TlCl (Pm-3m): theory against experiment

Young's modulus: calculated: PBE 20.9 GPa; BLYP 12 GPa; revTPSS 32.2 GPa; HSE06 22.6 GPa; PBE0 23.7 GPa; AM05 25.1 GPa; LAK 27.4 GPa; RPBE 10.4 GPa; rVV10 30.6 GPa; revPBE 12.9 GPa; PBEsol 31 GPa; LDA 37.3 GPa; r2SCAN 29.7 GPa; r2SCAN0 29.6 GPa | measured: 25 GPa; 24 GPa
Density: calculated: HSE06+D3 7.29 g/cm³; PBE 6.731 g/cm³; PBE0 6.84 g/cm³; r2SCANh 7.04 g/cm³; optB86b-vdW 7.18 g/cm³; HSEsol 7.35 g/cm³; r2SCAN 7.04 g/cm³; r2SCAN+rVV10 7.29 g/cm³; PBEsol 7.454 g/cm³ | measured: 7 g/cm³ (288 to 298 K)
Poisson's ratio: calculated: r2SCAN0 0.322; rVV10 0.334; PBE0 0.333; LDA 0.331; vdW-DF2 0.344; r2SCAN 0.324; HSE06 0.336; HSEsol 0.327; MS2 0.327; vdW-DF-cx 0.309; PBEsol 0.328; PET-MAD-S 1.6 (machine-learned potential) 0.315; LAK 0.34; PBE 0.341 | measured: 0.33 (CsCl type, 300 K, Hill average from single-crystal constants, ultrasonic pulse); 0.324 (CsCl type, 298 K, Hill average from single-crystal constants, ultrasonic pulse)